1. PtSn4-type IrSn4, (0 1 0) facet, 17.2 Å film: r²SCAN+SOC (remark: doubtful) density of states within about 0.2 eV of the Fermi level 0.340 states/eV per atom
2. MgRu2Sn2 (P4/mbm, no. 127), point defect V_Ru^×, 30-atom cell: r²SCAN mean outward shift of the defect site's first shell of neighbours 0.000 Å, largest shift of a host atom 0.114 Å
3. Hf5In2 (C2/m, no. 12), (1 0 0) facet, 18.9 Å film: LDA work function 3.94 eV
4. GeI2 (P-3m1), sheet, 1 layer: HSE12s calculated smallest direct gap 3.184 eV
5. TaAgS2 (P6_3/mmc, no. 194), (10-10) facet, 14.2 Å film: r²SCAN+D3(BJ)-ATM work function 4.39 eV
6. GdTl9Te6 (I4/m, no. 87), point defect Hg_Tl (9-fold site), 1 in 18: PET-OMat-S (machine-learned potential) substitution energy 0.68 eV
7. Mg3MoO6 (R3), Au substituting for Mg (site 2 of 3), 4.76% Au: PBEsol net spin moment of the cell 1 μB, largest spin moment on one atom 0.386 μB
8. FeSi-type PdAl, point defect Cr_Al, 1 in 16: TM density of states within about 0.4 eV of the Fermi level 0.332 states/eV per atom, spin polarisation near the Fermi level 21.36 %, net spin moment of the cell 2.613 μB, largest spin moment on one atom 3.164 μB
9. Ga2BP3 (Cm, no. 8): LDA hole mass (harmonic mean over directions) 0.246 m_e
10. ZrRuPdGa (I-4m2), neutral Ru-on-Pd antisite, 32-atom cell: SCAN+rVV10 density of states within about 0.4 eV of the Fermi level 0.342 states/eV per atom
11. NpOSe (P4/nmm, no. 129), point defect Sb_Se, 1 in 8: PBEsol+SOC (remark: doubtful) density of states within about 0.4 eV of the Fermi level 1.520 states/eV per atom
12. TaPO5 (P4/nmm, no. 129), point defect As_P, 1 in 8: HSE06 calculated widest gap near the Fermi level 5.466 eV, calculated gap between filled and empty levels 5.466 eV
13. H2Ti6O13 (C2/m), neutral Ti vacancy (site 3 of 3), 42-atom cell, from the pure elements: r²SCAN (remark: doubtful: two programs disagree under PBEsol) defect formation energy 13.62 eV
14. Bi3SbSeTe5 (Cm, no. 8), point defect V_Bi^× (site 2 of 3), 30-atom cell: HSE06+D3(BJ) (remark: doubtful: the moment doesn't fit the electron count, so bands are partly filled on this k-mesh) calculated widest gap near the Fermi level 0.477 eV, calculated gap between filled and empty levels 0.000 eV, net spin moment of the cell 2.5 μB, largest spin moment on one atom 0.284 μB
15. CuAl3 (P-3m1, no. 164), point defect Si_Al (site 3 of 7), 8.33% Si: r²SCAN density of states within about 0.4 eV of the Fermi level 0.352 states/eV per atom
16. ordered Cd0.6Hg0.4Te (Cm, no. 8), point defect V_Cd^× (site 2 of 3), 30-atom cell, from the pure elements: HSE06 (remark: doubtful: it includes the strain energy of another functional's geometry) defect formation energy 3.24 eV